First-principles data

Rh(CH2CHCH2)(CH2CHCH) adsorbed on Rh(111)
functional: RPBE//rev-vdW-DF2
remark: the same calculation in rev-vdW-DF2 missed its lab check
ΔE_f (vs. Rh(s), CH₄(g), H₂(g)): 7.14 eV

one F atom replacing one O atom in amorphous In-Ga oxide (In:Ga atomic ratio 1:1), on a fourfold O site with Ga (1.82, 2.01 Å) and In (2.16, 2.20 Å) neighbors in the pristine host, Fermi energy at the conduction band edge, with respect to ½F₂ and ½O₂
functional: HSE
remark: a learned potential made the glass; not checked against measurements; one site in one model
defect formation energy E^f[X^q] for q = +1: -0.88 eV
defect formation energy E^f[X^q] for q = -1: 1.15 eV

single N-for-O substitution in amorphous-phase In₂O₃, O position with first-shell In at 2.09, 2.10, 2.17 Å in the undefected host, E_F at the CB minimum, (1/2)N₂ and (1/2)O₂ as energy references
functional: r²SCAN
remark: a learned potential made the glass; not checked against measurements, and a related check on crystals missed; a single hole may be bound too weakly; one site in one model
defect formation energy E^f[X^q] for q = 0: 4.44 eV

CH3N(CH3)CH2CH adsorbed on Ni/Si-terminated NiSi(010) (axes b < a < c)
functional: RPBE//rev-vdW-DF2
remark: the same calculation in rev-vdW-DF2 missed its lab check
ΔE_form with CH₄, NH₃ and H₂ gases as the energy reference: 4.32 eV

CH₂C(O)CHNC/Cu(111)
functional: optB88-vdW//rev-vdW-DF2
remark: the same calculation in rev-vdW-DF2 missed its lab check
reaction energy of formation from gaseous CH₄, NH₃, H₂O and H₂: 7.05 eV

one added water molecule (whole or as two hydroxyls) in amorphous In-Zn oxide (In:Zn = 1:1), at a site beside a void where it rests at charge 0 as two hydroxyls, with O bonded to In at 2.12 Å, Zn at 2.16 Å, Zn at 2.29 Å, and O bonded to Zn at 2.04 Å, In at 2.29 Å, In at 2.33 Å, Fermi level at the conduction band minimum, against water vapour
functional: HSE
remark: a learned potential made the glass; not checked against measurements, and a related check on crystals missed; without dispersion; one site in one model; includes a lasting rearrangement of the glass
defect formation energy E^f[X^q] for q = 0: -0.59 eV

SiH2Cl adsorbed on Ni(111)
functional: rev-vdW-DF2
remark: this method missed its lab check
ΔE_form with SiH₄, HCl and H₂ gases as the energy reference: -2.52 eV

NH adsorbed on Al-terminated θ-CuAl2(001)
functional: rev-vdW-DF2
remark: this method missed its lab check
formation energy relative to NH₃(g) and H₂(g): -1.33 eV

O-site F dopant in amorphous InGaZnO (In/Ga/Zn = 1/3/2), nearest neighbors of the original O atom: Ga (1.79 Å), Zn (1.94 Å), Zn (2.10 Å), In (2.41 Å), E_F = E_C, vs. ½F₂ and ½O₂
functional: HISS
remark: a learned potential made the glass; not checked against measurements; one site in one model
defect formation energy E^f[X^q] for q = +1: -0.23 eV

near-interface interstitial H atom in the Al₂O₃-on-GaN(0001) stack, 5.1 Å into the amorphous Al2O3 from interface 1, the Ga face, (0001), of GaN against Al2O3, bonded to 1 O at charge +1, bonded to 1 Al at charge -1, Fermi level at the VBM of GaN, against H2 molecules
functional: HISS
remark: one site in one model; the H stays a proton, with its electrons on the stack's own atoms; not checked against measurements
E^f (q = 0): 2.35 eV

O-site F dopant in amorphous InGaZnO (In/Ga/Zn = 3/1/2), average over sites, Fermi energy at the conduction band bottom, with respect to ½F₂ and ½O₂
functional: HSE
remark: a learned potential made the glass; not checked against measurements; some sites trap no further electrons; some of its traps are shallow in r2SCAN, and may ionise in a larger cell
defect formation energy E^f[X^q] for q = -1: 0.65 eV

O_i defect in amorphous In-Ga-Zn oxide, cation ratio In:Ga:Zn = 3:1:1, site with a peroxide local minimum at q = 0, O–cation distances 2.11 Å (In) and 2.11 Å (In) at one end, 2.06 Å (Zn) and 2.15 Å (In) at the other, E_F = E_VBM + E_g, w.r.t. ½O₂
functional: HSE06 (relaxed in HSE06)
remark: a learned potential made the glass; not checked against measurements, and a related check on crystals missed; one site in one model; a lower form of another sort isn't counted
defect formation energy E^f[X^q] for q = -1: 0.54 eV

H interstitial near the interface of SiO₂ and Si₀.₇₅Ge₀.₂₅(110) strained to Si, 0.6 Å into the Si0.75Ge0.25 from interface 2, bonded to 1 O at charge +1, bonded to 1 Si at charge -1, Fermi level at the VBM of Si0.75Ge0.25, against H2 molecules
functional: HSE
remark: one site in one model; not checked against measurements
E^f (q = 0): 1.52 eV
E^f (q = -1): 1.81 eV

interstitial silicon near the interface of SiO₂ on Si₃N₄, 6.6 Å into the amorphous Si3N4 from interface 2, bonded to 4 N at charge +4, bonded to 1 H + 2 N + 1 Si at charge -2, Fermi level at the VBM of amorphous Si3N4, against Si
functional: HISS
remark: one site in one model; the defect moves or rebonds away from this site; not converged with the cell's size; not checked against measurements
E^f (q = +3): -5.64 eV
E^f (q = +2): -4.79 eV

one N atom replacing one O atom in amorphous Ga-Zn oxide (Ga:Zn atomic ratio 1:2), Fermi level at the conduction band edge, reference states ½N₂ and ½O₂, oxygen site with original nearest neighbors Ga (1.82 Å) and Zn (1.92, 1.99 Å)
functional: HISS
remark: a learned potential made the glass; not checked against measurements, and a related check on crystals missed; a single hole may be bound too weakly; one site in one model
defect formation energy E^f[X^q] for q = 0: 4.55 eV

CH₃C(CH)O/Ir(111)
functional: optB88-vdW//rev-vdW-DF2
remark: the same calculation in rev-vdW-DF2 missed its lab check
ΔE_form with CH₄, H₂O and H₂ gases as the energy reference: 2.17 eV

oxygen vacancy near the a-HfO₂/a-In₂O₃ interface, in a-In₂O₃ 6.5 Å from interface 1, at a site bound to 4 In, Fermi energy at the a-In₂O₃ valence-band edge, against the isolated O₂ molecule
functional: r²SCAN
remark: one site in one model; a charge may be bound only by the small cell; not checked against measurements
E^f (q = +1): 2.15 eV

O-site F dopant in amorphous InGaZnO (In/Ga/Zn = 3/2/1), nearest neighbors of the original O atom: Ga (1.91 Å), In (2.17 Å), In (2.21 Å), Zn (2.24 Å), E_F = E_C, vs. ½F₂ and ½O₂
functional: HSE06 (relaxed in HSE06)
remark: a learned potential made the glass; not checked against measurements; one site in one model
defect formation energy E^f[X^q] for q = +1: -1.06 eV
defect formation energy E^f[X^q] for q = -1: 0.82 eV

O-site N dopant in amorphous InGaZnO (In/Ga/Zn = 1/1/2), n-type limit (E_F at the CBM), chemical potentials set by ½N₂ and ½O₂, original first shell of the O site: Zn at 1.97 Å, In at 2.12, 2.17 and 2.30 Å
functional: r²SCAN
remark: a learned potential made the glass; not checked against measurements, and a related check on crystals missed; a single hole may be bound too weakly; one site in one model
defect formation energy E^f[X^q] for q = 0: 4.65 eV

Al(acac)I adsorbed on Al/Co-terminated CoAl(110), acac: acetylacetonate
functional: RPBE//rev-vdW-DF2
remark: the same calculation in rev-vdW-DF2 missed its lab check; a pose with a barely broken bond is lower; some starts fell apart, so it may be short-lived
formation energy referenced to solid Al and gas-phase CH₄, H₂O, HI and H₂: 2.54 eV

SiC/Mo(321)
functional: RPBE//rev-vdW-DF2
remark: the same calculation in rev-vdW-DF2 missed its lab check
ΔE_form with CH₄, SiH₄ and H₂ gases as the energy reference: -0.21 eV

SiCH₃/PtSi(011), Si-terminated, axes b < a < c
functional: optB88-vdW//rev-vdW-DF2
remark: the same calculation in rev-vdW-DF2 missed its lab check
ΔE_form with CH₄, SiH₄ and H₂ gases as the energy reference: -0.13 eV

F on O's site in amorphous In-Ga oxide (In:Ga = 3:1), at an O site originally bonded to Ga at 1.84 Å, Ga at 1.88 Å, In at 2.18 Å, Fermi level at the conduction band minimum, against ½F2 and ½O2
functional: HSE06 (relaxed in HSE06)
remark: a learned potential made the glass; not checked against measurements; one site in one model
defect formation energy E^f[X^q] for q = +1: -0.43 eV
defect formation energy E^f[X^q] for q = -1: 1.16 eV

SiH2N(CH3)2 adsorbed on W(110)
functional: r2SCAN+rVV10//rev-vdW-DF2
remark: the same calculation in rev-vdW-DF2 missed its lab check
reaction energy of formation from gaseous CH₄, NH₃, SiH₄ and H₂: -1.32 eV

Cl on O's site in amorphous InGaZnO4 of low density (5.24 g/cm³), at an O site originally bonded to Zn at 1.99 Å, Zn at 2.00 Å, In at 2.05 Å, In at 2.16 Å, Fermi level at the conduction band minimum, against ½Cl2 and ½O2
functional: r²SCAN
remark: a learned potential made the glass; not checked against measurements; one site in one model; the ion has left its site, so it's more like an interstitial near a neutral vacancy; in a larger cell the conduction band may take its electrons
defect formation energy E^f[X^q] for q = -1: 2.81 eV

adsorbed Mo(HBr)(NH)Br₂ on β-phase Mo₂N(001) with a mixed Mo–N termination
functional: RPBE//rev-vdW-DF2
remark: the same calculation in rev-vdW-DF2 missed its lab check; some starts fell apart, so it may be short-lived
formation energy ΔE_f with respect to solid molybdenum and gaseous HBr, NH₃ and H₂: -1.95 eV

RuO(OH)/Ru(0001)
functional: rev-vdW-DF2
remark: this method missed its lab check
ΔE_f (vs. Ru(s), H₂O(g), H₂(g)): 0.42 eV

Ti(CH3CH(CH3)O)2(NH2) adsorbed on N/Ti-terminated TiN(100)
functional: optB88-vdW//rev-vdW-DF2
remark: the same calculation in rev-vdW-DF2 missed its lab check
formation energy referenced to solid Ti and gas-phase CH₄, H₂O, NH₃ and H₂: -1.14 eV

CCCC adsorbed on Si-terminated MnP-type RhSi(011) (axes b < a < c)
functional: r2SCAN+rVV10//rev-vdW-DF2
remark: the same calculation in rev-vdW-DF2 missed its lab check
formation energy relative to CH₄(g) and H₂(g): 8.93 eV

one F atom replacing one O atom in amorphous Ga-Zn oxide (Ga:Zn atomic ratio 1:5), relative to half a molecule each of F₂ and O₂, electron chemical potential at the CBM, O site with original nearest neighbours Zn at 1.88, 1.90 Å and Ga at 1.98 Å
functional: HSE
remark: a learned potential made the glass; not checked against measurements; one site in one model
defect formation energy E^f[X^q] for q = +1: -1.29 eV
defect formation energy E^f[X^q] for q = -1: 0.48 eV

self-trapped-hole peroxide center with net charge +2 in amorphous In-Ga mixed oxide ([In]:[Ga] = 1:2), on atoms within a few Å of an O site at the VBM, initial O–In bond lengths 2.02, 2.08 and 2.12 Å, E_F at the CBM, relative to the pristine film
functional: HSE
remark: a learned potential made the glass; not checked against measurements, and a related check on crystals missed; one site in one model
defect formation energy E^f[X^q] for q = +2: 3.83 eV

Al(C2H5)Cp adsorbed on Al-terminated RuAl(100)
functional: rev-vdW-DF2
remark: this method missed its lab check
ΔE_f (vs. Al(s), CH₄(g), H₂(g)): 6.15 eV